Calculated properties

Ag1 Te3 in Im-3m, uniaxial strain ∥ [111]: -1.5% by DFT (LDA) => strain energy Es 0.774 meV atom⁻¹, applied uniaxial stress (σ > 0 for tension) -0.598 GPa
Ba1 O6 Pb1 Zr2 in Pmm2, uniaxial strain ∥ [001]: +0.8% by DFT-PBE => strain energy Es 0.392 meV atom⁻¹, applied uniaxial stress (σ > 0 for tension) 0.986 GPa
SnMoS2Se2 in P3m1, -1.6% biaxial strain in the (0001) plane by PBE+D3(BJ) (remark: doubtful: the k-mesh, or the interpolation on it, may be too coarse) => strain energy Es 3.970 meV atom⁻¹, mean biaxial stress (tension positive) -1.563 GPa
Fe1 Mn1 Ni2 in Imm2, +1.5% biaxial strain in (001), no Poisson relaxation by MEAM (force field) => strain energy Es 5.758 meV atom⁻¹, mean biaxial stress (tension positive) 5.122 GPa
Ga2 In1 P3 in I-4m2, +6.75% [100]/[001] shear strain by GFN1-xTB (tight binding) => strain energy Es 15.09 meV atom⁻¹, tangential stress 3.060 GPa
alpha-MoB2, -3% (0001) biaxial strain by PET-OMAD-S (machine-learned potential) => strain energy Es 20.25 meV atom⁻¹, mean biaxial stress (tension positive) -13.78 GPa
η2-AlCu in C2/m, +0.8% biaxial strain in the (100) plane by PET-OMat-S (machine-learned potential) => strain energy Es 1.168 meV atom⁻¹, mean biaxial stress (tension positive) 1.671 GPa
Mg3SeTe2 in P3m1, -1% biaxial strain in the (0001) plane by r2SCAN+D4 => strain energy Es 1.528 meV atom⁻¹, mean biaxial stress (tension positive) -0.775 GPa
SnGeBi4Te8, sheet, +1% uniaxial strain along a shortest lattice vector by PET-OMAD-S (machine-learned potential) => strain energy Es 0.408 meV atom⁻¹, uniaxial membrane stress (negative in compression) 0.554 N/m
Ba2ZrTiO6 in P4/mmm, +0.8% uniaxial strain along [001] by PET-OMAD-S (machine-learned potential) => strain energy Es 0.674 meV atom⁻¹, applied uniaxial stress (σ > 0 for tension) 1.980 GPa
BaTiO3 in Amm2, -1.5% uniaxial strain along [001] by DFT (LDA) => strain energy Es 2.072 meV atom⁻¹, applied uniaxial stress (σ > 0 for tension) -3.918 GPa
Cl1 I1 Ni1, isolated sheet, isotropic in-plane strain of +0.5% by SevenNet-0 (machine-learned potential) => strain energy Es 0.368 meV atom⁻¹, average in-plane stress σ2D (+ tensile, − compressive) 0.293 N/m
La2 N1 P1 in R-3m, -3% (0001) biaxial strain by vdW-DF2 => strain energy Es 23.57 meV atom⁻¹, mean biaxial stress (tension positive) -5.188 GPa
Pb4 Sn1 Te5 in C2/m, +1% biaxial strain in (100), no Poisson relaxation by DFT-PBEsol => strain energy Es 2.053 meV atom⁻¹, mean biaxial stress (tension positive) 1.011 GPa
Pt1 Si2 Zr1 in Pmc21, uniaxial strain ∥ [010]: +2% by PET-OMAD-S (machine-learned potential) => strain energy Es 3.697 meV atom⁻¹, applied uniaxial stress (σ > 0 for tension) 3.665 GPa
Sb2 Se1 Te2, isolated sheet, isotropic in-plane strain of +1.2% by DFT (LDA) => strain energy Es 2.354 meV atom⁻¹, average in-plane stress σ2D (+ tensile, − compressive) 1.031 N/m
SrCa3F8 in Pm-3m, +3% uniaxial strain along [111], other dimensions held by DFT-PBEsol => strain energy Es 3.662 meV atom⁻¹, applied uniaxial stress (σ > 0 for tension) 3.336 GPa
D022 TaAl3 in I4/mmm, +2% axial strain along [001] at fixed cross-section by PET-OMat-S (machine-learned potential) => strain energy Es 4.997 meV atom⁻¹, applied uniaxial stress (σ > 0 for tension) 4.783 GPa
ordered Si0.125Ge0.875 in Pmm2, +1.5% [100]/[010] shear strain by MACE-MPA-0 (machine-learned potential) => strain energy Es 0.491 meV atom⁻¹, tangential stress 0.457 GPa
Cu1 Ir1 Ni1 Ru1 in Pmm2, -1.5% axial strain along [100] at fixed cross-section by PET-OMat-S (machine-learned potential) => strain energy Es 4.053 meV atom⁻¹, applied uniaxial stress (σ > 0 for tension) -6.881 GPa
Al1 B2 P3 in P3m1, uniaxial strain ∥ [0001]: -1% by PET-OMAD-S (machine-learned potential) => strain energy Es 1.148 meV atom⁻¹, applied uniaxial stress (σ > 0 for tension) -2.668 GPa
zinc-blende Si0.5Ge0.5 in F-43m, +2.4% (110) biaxial strain by Tersoff (force field) => strain energy Es 13.87 meV atom⁻¹, mean biaxial stress (tension positive) 4.187 GPa
Cd3 O6 Te1 in P21/c, +1% (001) biaxial strain by PET-MAD-S 1.6 (machine-learned potential) => strain energy Es 1.658 meV atom⁻¹, mean biaxial stress (tension positive) 2.121 GPa
In1 N3 Sc2 in P-3m1, +2.4% biaxial strain in (0001), no Poisson relaxation by PET-MAD-S 1.6 (machine-learned potential) => strain energy Es 19.56 meV atom⁻¹, mean biaxial stress (tension positive) 10.57 GPa